First-principles data

When the neutral Inᵢ defect in ordered InAs₀.₅Sb₀.₅ [P3m1, no. 156] (36-atom supercell, referenced to the pure elements) is calculated with SevenNet-l3i5 (machine-learned potential), the E_f is 1.19 eV.

When the neutral V_{Cd} defect (site 3 of 4) in ordered CdS₀.₂₅Se₀.₇₅ [P3m1, no. 156] (32-atom supercell, referenced to the pure elements) is calculated with PET-OMat-S (machine-learned potential), the E_f is 3.04 eV.

When the neutral V_{P} defect in high-temperature tetragonal niobium oxyphosphate (28-atom supercell, referenced to the pure elements) is calculated with SevenNet-0 (machine-learned potential), the E_f is 15.32 eV.

We ran rVV10 on the neutral Se_{S} defect (site 1 of 3) in ordered GaSe₀.₆₂₅S₀.₃₇₅ [P3m1, no. 156] (48-atom supercell, referenced to the pure elements) and found that its E_f is 0.31 eV.